Calculated properties

## 2H-AlN, titanium on the aluminum site, neutral charge state with 1 unpaired electron
DFT-r2SCAN results
distance from Ti to N (the nearest N): 1.96 Å
stretching force constant between Ti and N (the nearest N): 11.0 eV/Å²
distance from Ti to N (the 2nd to 3rd nearest N): 2.00 Å
stretching force constant between Ti and N (the 2nd to 3rd nearest N): 7.7 eV/Å²
distance from Ti to N (the 4th nearest N): 2.07 Å
stretching force constant between Ti and N (the 4th nearest N): 7.0 eV/Å²